{"compound": "wurtzite ZnO", "method": "HSE06 (partly with r2SCAN force constants)", "remark": "the longest shear waves are probably too slow", "direction-averaged slow transverse sound speed [km/s]": 2.52, "direction-averaged fast transverse sound speed [km/s]": 2.87}
{"compound": "monoclinic ZrO₂", "space_group": "P2₁/c", "method": "PBEsol (partly with r2SCAN force constants)", "remark": "the longest shear waves are probably too slow", "direction-averaged slow transverse sound speed [km/s]": 3.54, "direction-averaged fast transverse sound speed [km/s]": 4.31}